{"formula": "diamond cubic Si", "sg": "Fd-3m", "case": "pair made of a germanium substitutional and a hydrogen interstitial defect (Ge_{Si}–H_{i}), charge 0, spin 1/2, about C3v symmetry, nucleus: Si with 4 Si at 2.33 to 2.36 Å, 3.52 Å from the atom with the most spin, mean of 3 alike", "xc": "r2SCAN on HSE06 geometries", "remark": "this charge is never the stable one; probably depends on the cell's size", "Voronoi spin population of the atom [electrons]": 0.013}